With r2SCAN-D4//ωB97X-D3(BJ), we obtain for the Si₂H₅ + H⁺ + 2e⁻ channel in the electron ionization of gas-phase Si₂H₆ (remark: not checked against measurements) a thermochemical threshold energy at 0 K of 17.19 eV. With PBE0-D3(BJ)//ωB97X-D3(BJ), we obtain for the gas-phase dissociative ionization e⁻ + In(MeCp)Me2 → In(MeCp)Me⁺ + CH3 + 2 e⁻ (remark: not checked against measurements) a thermochemical threshold energy at 0 K of 8.16 eV. With B2GP-PLYP-D3(BJ)//ωB97X-D3(BJ), we obtain for gas-phase negative ion formation via e⁻ + SnF₂Br₂ → SnF₂Br + Br⁻ (remark: not checked against measurements) a thermochemical threshold energy at 0 K of -0.24 eV. Calculations on dissociative ionization of gas-phase BCl(OH) by electron impact to give B(OH)⁺ + Cl + 2e⁻ with CCSD(T)//ωB97X-D3(BJ) (remark: not checked against measurements) yield a thermochemical threshold energy at 0 K of 12.76 eV. With CCSD(T)//ωB97X-D3(BJ), we obtain for the gas-phase ion-pair formation e⁻ + Hdmpd → (CH3)2CCHCCH2⁺ + CH3⁻ + e⁻ (parent molecule: 2,4-dimethyl-1,3-pentadiene) (remark: not checked against measurements) a thermochemical threshold energy at 0 K of 10.36 eV. With PBE0-D3(BJ)//ωB97X-D3(BJ), we obtain for electron-impact cracking of AsO(OH)₂ gas to AsO(OH)⁺ + OH + 2e⁻ (remark: not checked against measurements) a thermochemical threshold energy at 0 K of 12.04 eV. With PBE0-D3(BJ)//ωB97X-D3(BJ), we obtain for the polar dissociation of an isolated ZrCl₂(NH₂)₂ molecule to ZrCl₂(NH₂)⁺ and NH₂⁻ by electron impact (remark: not checked against measurements) a thermochemical threshold energy at 0 K of 10.69 eV. Calculations on the gas-phase dissociative electron attachment e⁻ + TeMe(SMe) → TeMe + SMe⁻ with ωB97M-V//ωB97X-D3(BJ) (remark: not checked against measurements) yield a thermochemical threshold energy at 0 K of 0.29 eV.